Ag1 In2 Ni2, slab model of the (11-20) surface, ca. 9 Å thick, outermost silver exchanged for cobalt; BEEF-vdW; E_vac − EF 4.6 eV
ZrTiSi4 in Pmma, (110) surface, 7.6 Å film; HSE06; E_vac − EF 4.2 eV
(110)-oriented half-Heusler HfRhAs surface, 12.7 Å thick; PBEsol; E_vac − EF 4.0 eV
Y2Rh2Zn in Immm, (010) surface, 11.6 Å film; optB86b-vdW; E_vac − EF 3.7 eV
Zr2TaSi2 in P4/mbm, (100) surface, 10.2 Å film; r2SCAN; E_vac − EF 3.7 eV
Rh1 Sr1 Zn1, slab model of the (100) surface, with a thickness of about 9 Å, orientation given in the ordered crystal's own axes; r2SCAN; E_vac − EF 3.0 eV
La2Rh in R-3m, (11-20) surface, 4.2 Å film; r2SCAN; E_vac − EF 2.8 eV
WMo2O8 in P-3m1, sheet, 2 layers; r2SCAN+rVV10; E_vac − EF 5.9 eV